Simulation summary

With optB86b-vdW, we obtain for Pt2Ag2Zn (I4/mmm, no. 139) a N(E) within ~0.2 eV of EF of 0.302 states/eV per atom.

Calculations on YScIn2N4 (C2/m, no. 12) with r2SCAN meta-GGA (remark: without LO-TO splitting) yield an ω_max(Γ) of 595 cm-1.

With PET-MAD-S 1.6 (machine-learned potential), we obtain for NaInS (Cmcm, no. 63) an enthalpy of formation of -0.9 eV/atom.

Calculations on MoRu (Pmma, no. 51) with GGA-PBEsol yield an atomic volume of 14 A^3/atom.

Calculations on Cd5Hg2S6Se (Imm2, no. 44) (-1% uniaxial strain along [100]) with r2SCAN meta-GGA yield a computed minimum direct band gap of 0.636 eV.

With r2SCAN meta-GGA, we obtain for Pb6HfO8 (Fm-3m) a lowest q = 0 optical phonon frequency ν_opt (minus sign if imaginary) of -232.8 cm-1.

With vdW-DF2, we obtain for ZrVS3Te (P3m1) an atomic volume of 25 A^3/atom.

With MS2, we obtain for Ti2MoCu6 (P6/mmm, no. 191) an atomic volume of 13 A^3/atom.

With GFN1-xTB (tight binding), we obtain for InAl2P2As (I-4m2) a C44 of 37.65 GPa, a Poisson's ratio (Hill) of 0.323, an empirically predicted hardness HV of 4.142 GPa, a longitudinal acoustic velocity (polycrystalline average) of 5.330 km/s, a transverse elastic wave velocity in the polycrystal of 2.724 km/s and a Debye temperature from elastic wave velocities of 320.0 K.

Calculations on La4Ga2Al4SnGe (Imm2, no. 44) with DFT-LDA yield a N(E) within ~0.4 eV of EF of 0.477 states/eV per atom.

With optB88-vdW, we obtain for AlAsSiSe (P3m1, no. 156) (+2% uniaxial strain along [11-20]) a strain energy Es of 2.941 meV/atom and a stress along the uniaxial loading direction (positive for tension) of 1.889 GPa.

Calculations on Zn2GaPN4 (I-4, no. 82) (+3% biaxial strain in the (001) plane) with r2SCAN meta-GGA (remark: without LO-TO splitting) yield an ω_max(Γ) of 863 cm-1.